First-principles data

Holes in MgPdF6 in P-31c was studied in r2SCAN with spin–orbit coupling (remark: The holes are so heavy that they may hop rather than move in bands, which the calculation assumes), where its Seebeck coefficient (1e+18 cm⁻³ doping, 300 K) equals 788 μV/K, its Seebeck coefficient (1e+19 cm⁻³ doping, 300 K) equals 589 μV/K, its Seebeck coefficient (1e+20 cm⁻³ doping, 300 K) equals 391 μV/K and its Seebeck coefficient (1e+21 cm⁻³ doping, 300 K) equals 192 μV/K.
Within r2SCAN+U, CaCoAs2O7 in P21/c (remark: without LO-TO splitting) is found to have a highest optical phonon frequency at Γ of 930 cm^-1.
Within r2SCAN with spin–orbit coupling, holes in kesterite ZnCu₂SiSe₄ (remark: The undoped crystal's own electrons and holes change the coefficient by 10 μV/K or more up to 10¹⁸ per cm³ at 900 K, and the second set's often at heavier doping and lower temperature too. Those values hang on the gap, and on giving electrons and holes the same relaxation time. r2SCAN usually makes a gap too narrow. HSE06 gives these bands a gap of 1.87 eV) is found to have a Seebeck coefficient (1e+18 cm⁻³ doping, 600 K) of 690 μV/K, a Seebeck coefficient (1e+19 cm⁻³ doping, 600 K) of 492 μV/K, a Seebeck coefficient (1e+20 cm⁻³ doping, 600 K) of 301 μV/K and a Seebeck coefficient (1e+21 cm⁻³ doping, 600 K) of 138 μV/K.
L10 GaTi was studied in r2SCAN meta-GGA, where its root-mean-square displacement of titanium along the c axis at 298 K equals 0.074 angstrom, its root-mean-square displacement of titanium perpendicular to the c axis at 298 K equals 0.070 angstrom, its root-mean-square displacement of gallium along the c axis at 298 K equals 0.066 angstrom and its root-mean-square displacement of gallium perpendicular to the c axis at 298 K equals 0.079 angstrom.
Th₂N₂S in #164 (at 300 K) was studied in r2SCAN meta-GGA, where its heat-carrier mean free path (median) equals 73 nm, its median phonon group velocity (heat-carrying modes) equals 2.3 km/s and its median relaxation time of heat-carrying phonons equals 32 ps.
Within HSE06 with spin–orbit coupling, holes in RbCdCO₃F in #188 (remark: The holes are so heavy that they may hop rather than move in bands, which the calculation assumes) is found to have a Seebeck coefficient (1e+18 cm⁻³ doping, 600 K) of 880 μV/K, a Seebeck coefficient (1e+19 cm⁻³ doping, 600 K) of 682 μV/K, a Seebeck coefficient (1e+20 cm⁻³ doping, 600 K) of 483 μV/K and a Seebeck coefficient (1e+21 cm⁻³ doping, 600 K) of 283 μV/K.
CrNdOSe₂ in #12 was studied in r2SCAN meta-GGA, where its 1D u_rms(Nd) at 298 K equals 0.074 angstrom, its 1D u_rms(Cr) at 298 K equals 0.071 angstrom, its 1D u_rms(O) at 298 K equals 0.077 angstrom and its 1D u_rms(Se) at 298 K equals 0.076 angstrom.
GaNaK₂P₂ in #72 (at 300 K) was studied in r2SCAN+rVV10, where its third-order force as a percentage of the second-order force for classical thermal displacements equals 24, its 4ph percentage of the scattering rate of heat-carrying modes equals 9 and its wave-like tunneling share of κL in percent equals 6.